Simulation summary

compound; symmetry; case; functional; remark; result; measured
Zr2CSn MAX phase; P63/mmc; -; LDA (VWN); -; DOS within ~0.4 eV of EF 0.390 states/eV per atom; -
Zn2SSe; Cm; neutral S vacancy (site 1 of 3), 36-atom cell; HSE06; -; "calculated widest band gap in the vicinity of the Fermi level 3.150 eV; calculated ε(lowest unoccupied) − ε(highest occupied) 3.150 eV"; -
In4 S1 Se1 Te2; -; isolated sheet; r2SCAN; -; calculated band-gap energy 1.7 eV; -
Co2 Pd1; P3̄m1, No. 164; -; RPBE; -; "DOS within ~0.2 eV of EF 0.877 states/eV per atom; average vF 3.651 10⁵ m/s; spin polarization P close to the Fermi level -63.71 %; maximum site-projected spin moment 1.806 μB"; -
zinc-blende AlP; F-43m; (110) surface, 13.6 Å film; PBE; -; specific surface energy 0.9 J/m²; -
HfWO5; Pmc21; -; PBEsol; -; calculated band-gap energy 0.8 eV; -
MoAlB MAB phase; -; Pb_Al, 1 in every 10 substituted; PBE; -; DOS within ~0.4 eV of EF 0.253 states/eV per atom; -
Al1 In1 N6 Sc4; Pmmn, No. 59; (010) surface plane, slab thickness = 14.2 Å; optB88-vdW; -; E_vac − E_CBM 3.1 eV; -
platinum (Pt); -; -; MACE-MPA-0 (machine-learned potential); -; bulk modulus B 250 GPa; bulk modulus = 277 GPa (isothermal)
Sb4 Se1 Te5; Cm, No. 8; isolated sheet, 1-layer slab; PBE+D3(BJ); doubtful; ionization potential (IP) 5.1 eV; -
SnGe; F-43m; -; r2SCAN; -; cell volume per atom 29 Å³/atom; -
YAuSn; P63mc; (10-10) surface, 4.1 Å film; r2SCAN; doubtful: it includes the strain energy of another functional's geometry; specific surface energy 1.3 J/m²; -
N3 Nb1 Zr2; Immm, No. 71; (010) surface plane, slab thickness = 9.1 Å; PBE; -; E_vac − EF 2.5 eV; -
Hf3ZrO8; P-4m2; neutral O vacancy (site 2 of 4), 48-atom cell, from the pure elements; SevenNet-0 (machine-learned potential); -; defect formation energy 6.0 eV; -
potassium iodide (KI); Fm3̄m, No. 225; Pb_K, 1 in every 16 substituted; PBEsol; -; "M_tot per cell 0.998 μB; maximum site-projected spin moment 0.291 μB"; -
silicon carbide (SiC); P6₃/mmc, No. 194; (101̄0) surface plane, slab thickness = 12.5 Å; PBE; -; DOS within ~0.2 eV of EF 0.374 states/eV per atom; -